Calculated properties

| crystal | symmetry | system | theory | remark | defect formation enthalpy ΔHf [eV] |
|---|---|---|---|---|---|
| tetragonal InCu2Pt9 | P4/mmm | neutral copper-on-platinum antisite defect (site 2 of 4), 24 atoms per supercell, pure elements as reference | AM05 | doubtful: it includes the strain energy of another functional's geometry | 0.18 |
| orthorhombic AlPt2Hf2Sb | Fdd2 | neutral hafnium-on-platinum antisite defect, 24 atoms per supercell, pure elements as reference | HSE | doubtful: it includes the strain energy of another functional's geometry | 7.65 |
| tetragonal Ti2Ba3O6 | I4/mmm | neutral titanium monovacancy, 44 atoms per supercell, pure elements as reference | r²SCAN | - | 1.94 |
| tetragonal ZnPt2MgBa | I-4m2 | neutral magnesium monovacancy, 25 atoms per supercell, pure elements as reference | GGA-PBEsol | - | 1.99 |
| NbW3Mo2C3 | P3m1 | neutral W vacancy (site 3 of 3), 36-atom cell, from the pure elements | SevenNet-0 (machine-learned potential) | - | 2.39 |
| Zr3Nb4N7 | Cm | neutral Zr vacancy (site 3 of 3), 42-atom cell, from the pure elements | GGA-PBEsol | - | 2.45 |
| trigonal Zn6S3Se2Te | P3m1 | neutral sulfur monovacancy (site 3 of 3), 36 atoms per supercell, pure elements as reference | r²SCAN | - | 4.12 |
| triclinic AgRb2AsS4 | P-1 | neutral silver monovacancy, 32 atoms per supercell, pure elements as reference | GGA-PBEsol | - | 1.13 |
| rhombohedral Fe3Ce4B6 | R-3m | neutral iron monovacancy (6-fold site), 52 atoms per supercell, pure elements as reference | GGA-PBEsol | - | 3.01 |
| tetragonal Au6Pd | P4/mmm | neutral palladium monovacancy, 28-atom supercell, Au-rich conditions | PET-MAD-S 1.6 (machine-learned potential) | - | 0.96 |
| Ti2SiAsTe2 | - | neutral silicon monovacancy in a sheet, 24 atoms per supercell, pure elements as reference | r²SCAN | doubtful | 0.46 |
| tetragonal ordered Ga0.25Al0.75As | I-42m | neutral arsenic monovacancy, 32 atoms per supercell, pure elements as reference | HSE | doubtful: it includes the strain energy of another functional's geometry | 4.35 |